Computed values

## gaseous Ga(iPr), name: isopropylgallium
B2GP-PLYP-D3(BJ)//ωB97X-D3(BJ) results
remark: not checked against measurements
adiabatic ionization energy: 7.01 eV

## gaseous AsH(OEt), name: ethoxohydridoarsenic
ωB97M-V//ωB97X-D3(BJ) results
remark: not checked against measurements
adiabatic ionization energy: 7.76 eV